Simulation summary

## HfO2 in Pca21, vacancy–vacancy defect pair (V_Hf–V_O), most stable configuration of each charge state
HSE06 results
remark: not checked against measurements
relaxation volume for q = -2, EF at the VBM: 6.2 Å³
relaxation volume (charge state -2, electron reservoir at the CBM): 3.4 Å³
change in formation energy per unit tensile biaxial strain in the (001) plane for charge state -2 with the Fermi level at the valence band maximum: -19 meV/%
dE^f/dε under [100] uniaxial tension, charge state -2, EF = EV: 16 meV/%

## free-standing (001) slab of monoclinic (P21/c) ZrO2 with 6 cation layers, biaxially strained by +3%, no adsorbates
HSE06 on r²SCAN+rVV10 geometries results
remark: not checked against measurements; the k-mesh can miss a band edge
electron affinity E_vac − EC (bulk EC, avg. of both faces): 2.97 eV

## α-quartz O2Si in P3221, C–Ge defect pair (C_O–Ge_Si), charge -1, C1 symmetry, local vibrational mode: the only one, an asymmetric Si-C-Ge stretch, in a phonon gap
r2SCAN results
remark: its lab check passed, but had no case like this
harmonic vibrational frequency: 1028 cm-1
harmonic frequency with ¹³C substituted for ¹²C at the defect C atom: 1002 cm-1

## amorphous oxide of Ga and Zn in the atomic ratio 1:2, O atom (bonded to 2 Ga and 2 Zn; 3.85 Å from the defect) at interstitial H (charge -1; as a hydroxyl; nearest metals Zn at 2.3 Å, Zn at 2.4 Å, Ga at 2.6 Å, Ga at 2.6 Å and Ga at 2.9 Å)
HSE06 on r²SCAN geometries results
remark: such values missed their lab check; a learned potential made the glass; metals trap two of the electrons, and in HSE06 such forms are almost never as stable as charge +1
nuclear quadrupole coupling constant C_Q of ¹⁷O: 2.21 MHz

## the reaction Al(CH3CH(CH2)CH3)(iPr-amd)* → Al(iPr-amd)* + CH3CH(CH2)CH3* on Al-terminated θ-CuAl2(001), iPr-amd: N,N'-diisopropylacetamidinate
rev-vdW-DF2 results
remark: this method puts whole depositions too far uphill
reaction energy at infinite separation of the adsorbed species: 0.33 eV

## 2H-MoTe2 in P63/mmc, interstitial B
HSE06 results
remark: a lower state may be missing; this method missed its lab check
highest stable defect charge state: 1 e
lowest stable charge state: -1 e

## intermediate in the aqueous cleavage of the Si-Si bond of Si(OSiH3)(SiH3)(OH)-SiH3 (a cluster model of silicon with oxygen) by HF, 3 further explicit waters, etchant at 1 mol/L, associative path; at this point: adduct
ωB97M-V/SMD//B3LYP-D4 results
Wiberg bond order between the central Si and the leaving Si: 0.90
intrinsic atomic orbital partial charge on the central silicon atom: 1.13 e
IAO atomic charge on the departing Si atom: 0.30 e
new-bond Si–F Wiberg index: 0.41

## tetragonal P42/nmc HfO2 with Nd substituting 18.8% of the cation sites and charge-compensating vacancies on 4.69% of the O sites, cell and ions relaxed to zero stress, single Hf26Nd6O61 SQS cell
PBEsol results
remark: the same calculation in r2SCAN+rVV10 missed its lab check; the tetragonal cell is distorted, and is tetragonal only on average; nearer to cubic than to tetragonal
mean static dielectric constant at fixed strain: 31.7
lowest eigenvalue of the clamped static dielectric tensor: 27.4
median principal value of the static relative permittivity tensor, constant strain: 31.2
highest principal static k value at fixed strain: 36.7